crystal & case & method & integrated p spin density inside the atomic PAW sphere [electrons] \\
\hline
m-HfO₂ & Ca-on-Hf substitution next to Cu in an interstitial position (Ca_Hf–Cuᵢ), charge 0, spin 1/2, about C1 symmetry, nucleus: O with 1 Cu at 1.90 Å, 2 Hf at 2.05 to 2.13 Å and 1 Ca at 2.32 Å, 1.9 Å from the atom with the most spin & HSE06 hybrid DFT & 0.074 \\